{"formula": "5-layer stack of BN in Ab Ba Cb Ba Ab stacking", "case": "stacking order: bottom → top, anions: uppercase", "xc": "HSE06 on r2SCAN+rVV10 geometries", "remark": "not checked against measurements", "site-averaged electrostatic potential difference φ_2 − φ_1 (layers indexed bottom to top) [mV]": 19.0, "site-averaged electrostatic potential difference φ_3 − φ_2 (layers indexed bottom to top) [mV]": -112.3, "site-averaged electrostatic potential difference φ_4 − φ_3 (layers indexed bottom to top) [mV]": 112.3, "site-averaged electrostatic potential difference φ_5 − φ_4 (layers indexed bottom to top) [mV]": -19.0}
{"formula": "5-layer stack of WS2 in AbA BcB CbC BaB AcA stacking", "case": "stacking order: bottom → top, anions: uppercase", "xc": "rev-vdW-DF2", "remark": "not checked against measurements", "site-averaged electrostatic potential difference φ_2 − φ_1 (layers indexed bottom to top) [mV]": -52.4, "site-averaged electrostatic potential difference φ_3 − φ_2 (layers indexed bottom to top) [mV]": -0.5, "site-averaged electrostatic potential difference φ_4 − φ_3 (layers indexed bottom to top) [mV]": -60.7, "site-averaged electrostatic potential difference φ_5 − φ_4 (layers indexed bottom to top) [mV]": -68.9}